[DFT-PBE] Mg2SnZn3S3Se3(10-10) surface (P31m), slab thickness = 6.0 Å: electron affinity χ = 3.59 eV
[PBE+D3(BJ)] In2AlGaSe4, isolated sheet (remark: doubtful): electron affinity χ = 4.09 eV
[DFT-PBEsol] CdSnP2(11-20) surface (P3m1), slab thickness = 4.1 Å: electron affinity χ = 4.05 eV; vs experimental value: CdSnP2 (chalcopyrite, I-42d): electron affinity = 4.41 eV
[HSE06@PBE] Al2B3N5 (C2), (100) surface, 9.4 Å film: electron affinity χ = 1.57 eV
[MS2] NaAuTe (P63/mmc), (11-20) surface, 7.1 Å film: electron affinity χ = 3.56 eV
[DFT (r2SCAN)] LiGaTe2, (11-20) slab, ~11 Å thick, indexed on the ordered crystal's axes, outermost Te replaced by Se: electron affinity χ = 4.33 eV
[DFT-PBEsol] Sc3In2N5(110) surface (I4/mmm), slab thickness = 6.8 Å: electron affinity χ = 3.36 eV
[HSE06@PBE] fluorite CdF2(110) surface, slab thickness = 9.4 Å: electron affinity χ = 3.77 eV; vs experimental value: CdF2 (fluorite, Fm-3m): electron affinity = 4 eV (single crystal, photoemission yield)
[revPBE] rock-salt SnTe(001) surface, slab thickness = 9.4 Å: electron affinity χ = 3.67 eV; vs experimental value: SnTe (cubic, Fm-3m): electron affinity = 4.5 eV (298 K)
[DFT (LDA)] FeAsS (P21/c), (100) surface, 15.6 Å film (remark: doubtful): electron affinity χ = 5.00 eV
[PW91] MgZnO2, (010) slab, ~11 Å slab cut parallel to the {10-10} planes of the hexagonal parent structure: electron affinity χ = 3.52 eV
[r2SCAN+rVV10] MgPbO2 (P4mm), isolated sheet, 4 layers thick (remark: doubtful): electron affinity χ = 2.22 eV
[DFT-PBEsol] ferroelectric LiTaO3(11-20) surface (R3c), slab thickness = 10.3 Å: electron affinity χ = 3.42 eV
[DFT (LDA)] Sc2TiSiO7(010) surface (Cm), slab thickness = 12.9 Å: electron affinity χ = 2.72 eV
[PBE+D3(BJ)] InGa2N3(100) surface (Cmc21), slab thickness = 5.0 Å: electron affinity χ = 4.74 eV
[HSE06@PBE] KSbSe2(001) surface (P2/c), slab thickness = 12.5 Å: electron affinity χ = 3.63 eV